Simulation summary

r2SCAN+rVV10 run on ordered In0.5Al0.5Sb(010) slab (No. 26) finished: surface energy = 0.55 J/m²
r2SCAN run on In3RhO6 (Ia-3), (111) surface finished: surface energy = 1.18 J/m²